Simulation summary

Calculations on tetragonal HfGa2 intermetallic in I41/amd, #141 with r2SCAN yield a formation energy per atom of -0.5 eV per atom.